When CGeSi$_2$ (space group P$\bar{4}$m2, No. 115) is calculated with DFT (r2SCAN), the bulk modulus B$_0$ is 124 GPa.

We ran MACE-MPA-0 (machine-learned potential) on CdGa$_2$O$_4$ (space group R3m, No. 160) (remark: doubtful: the cell is unstable against strain in DFT) and found that its bulk modulus B$_0$ is 118 GPa.